Simulation summary

Within r2SCAN, the (14-50) facet of rhombohedral La$_3$Pt$_4$ (R-3) (outermost layer Pt, subsurface La) is found to have a surface energy of 0.95 J/m2.
Ga8BiAs7 (F-43m) was studied in r2SCAN, where its calculated band gap with spin-orbit coupling equals 0.00 eV.